| Compound | Symmetry | System | Method | Total magnetic moment per cell [μB] | Largest on-site spin moment [μB] |
|---|---|---|---|---|---|
| BeF2 | P6222 | Au substituting for Be, 1 in 9 | PBE | 1 | 0.635 |